First-principles data

Mg₃BN₃ (space group P4/mmm), +3% biaxial (001) strain at constant perpendicular cell length by PET-OMat-S (machine-learned potential) → elastic strain energy 15.37 meV per atom, half-trace of the in-plane stress tensor (compression negative) 6.963 GPa
PdNi2Ga (space group P4/mmm) by DFT (r2SCAN) → unit cell dimension a 3.649 Å, unit cell dimension c 3.711 Å, density ρ 9.864 g/cm3, mean NN distance 2.580 Å, shortest center-to-vertex distance in the Ga coordination polyhedron 2.580 Å, longest Ga–X distance (X = first-shell neighbor) 2.602 Å